DFT results

monoclinic Zr2TiPd2Ni2As4 (Pm, No. 6), (001) biaxial strain, ε = -1.5%
functional: DFT-PBEsol
strain energy per atom: 5.983 meV/atom
avg. in-plane stress (+ = tension): -3.951 GPa

Sr3Sb2O8 (R-3m), -1% biaxial strain in the (0001) plane
functional: DFT-PBEsol
remark: doubtful
directionally averaged hole effective mass (harmonic mean): 2.131 m0

NaHg2GaO4 (I-42m)
functional: DFT (LDA)
volume per atom: 15 A^3/atom

Pt12Ag3Sn (P4/mmm)
functional: MACE-MPA-0 (machine-learned potential)
bulk modulus: 184 GPa

Ta2CrS6 (P-31m)
functional: r²SCAN+D3(BJ)
formation energy from the elements: -1.2 eV per atom

monoclinic SiSSe (P21/c, No. 14)
functional: HSE06+D3
calculated energy gap: 3.9 eV

tetragonal Ti3NbCu2 (P4/mmm, No. 123)
functional: DFT-PBEsol
mean density of states in a window of roughly ±0.2 eV centred on E_F: 1.476 states/eV per atom
single-crystal elastic constant C11: 148.0 GPa
single-crystal elastic constant C12: 152.6 GPa
single-crystal elastic constant C13: 129.9 GPa
single-crystal elastic constant C33: 134.6 GPa
single-crystal elastic constant C44: 61.68 GPa

orthorhombic Fe4Pt2Au3 (Imm2, No. 44)
functional: PET-OMat-S (machine-learned potential)
volume per atom: 15 A^3/atom

monoclinic Na2LaYS4 (P2/m, No. 10), constrained to the Na2LaYSe4 lattice
functional: DFT-HSE06
avg. NN distance r_NN: 2.911 Å
⟨d⟩ from the S site to its 6 NNs: 3.010 Å

tetragonal NiIn5 (I4/mcm, No. 140), (001) biaxial strain, ε = +1.5%
functional: DFT-r2SCAN
mean density of states in a window of roughly ±0.4 eV centred on E_F: 0.322 states/eV per atom
strain energy per atom: 2.153 meV/atom
avg. in-plane stress (+ = tension): 1.167 GPa

rhombohedral Zr2Mo2CrC5 (R3m, No. 160)
functional: DFT-HSE06
mean density of states in a window of roughly ±0.2 eV centred on E_F: 0.158 states/eV per atom
spin polarisation near the Fermi level: -12.77 %
largest local spin magnetic moment μ_spin: 2.463 μ_B

rhombohedral SrCa3MgIn3 (R-3m, No. 166), R-3m chemical order, 25% hetero-pairs
functional: DFT-PBEsol
mean density of states in a window of roughly ±0.4 eV centred on E_F: 0.540 states/eV per atom
energy measured from that of the R3m ordering with an unlike-pair fraction of 50%: 0.813 meV/atom

CsMnBiCl6 (P312)
functional: DFT-PBEsol
bulk modulus: 15 GPa

orthorhombic divanadium pentoxide (V2O5) (Pbam, No. 55)
functional: DFT-HSE06
calculated energy gap: 2.5 eV
measured: V2O5 (Pmmn): band gap = 2.1 eV

monoclinic Ba3Bi2Sb4 (C2/c, No. 15)
functional: PET-OMAD-S+D3(BJ) (machine-learned potential)
lowest q = 0 optical phonon frequency ν_opt (minus sign if imaginary): 15.58 cm-1

orthorhombic VSi2C3 (Cmc21, No. 36), Cmc21 chemical order, 33% hetero-pairs
functional: DFT-PBEsol
mean density of states in a window of roughly ±0.4 eV centred on E_F: 0.277 states/eV per atom
energy measured from that of the Cmc21 ordering with an unlike-pair fraction of 44%: -56.36 meV/atom

orthorhombic PbZn3SSe3 (Pmm2, No. 25), under uniaxial strain of +1.5% in the [010] direction
functional: DFT-PBEsol
strain energy per atom: 0.319 meV/atom
uniaxial stress (tension positive): 0.300 GPa

tetragonal Sc5Co4Ga (P4/mmm, No. 123), under uniaxial strain of +0.8% in the [100] direction
functional: DFT-PBEsol
volume per atom: 15 A^3/atom

cubic TaSb (P213, No. 198), constrained to the ScSb lattice
functional: DFT-PBEsol
avg. NN distance r_NN: 2.855 Å
⟨d⟩ from the Ta site to its 13 NNs: 3.242 Å

cubic PtCu (Pm-3m, No. 221)
functional: DFT (LDA)
remark: doubtful: it includes the strain energy of another functional's geometry
formation energy from the elements: -0.1 eV per atom

trigonal LaNiO6Br (P312, No. 149), constrained to the LaNiO6I lattice
functional: CHGNet 0.3.0 (machine-learned potential)
VRH shear modulus G: 30.40 GPa
modulus of elasticity (Hill average): 80.96 GPa
single-crystal elastic constant C11: 128.8 GPa
single-crystal elastic constant C12: 64.50 GPa
single-crystal elastic constant C13: 52.95 GPa
single-crystal elastic constant C33: 124.4 GPa

tetragonal IrMn (P4/mmm, No. 123), (001) biaxial strain, ε = +0.5%
functional: PBEsol+SOC
magnetic moment: 0.0 μB/atom

monoclinic Mn2Ni2Al7 (C2/m, No. 12)
functional: DFT-PBEsol
volume per atom: 13 A^3/atom

orthorhombic CrHfTaC3 (Imm2, No. 44)
functional: DFT-r2SCAN
mean density of states in a window of roughly ±0.2 eV centred on E_F: 0.253 states/eV per atom
spin polarisation near the Fermi level: 41.35 %
largest local spin magnetic moment μ_spin: 2.593 μ_B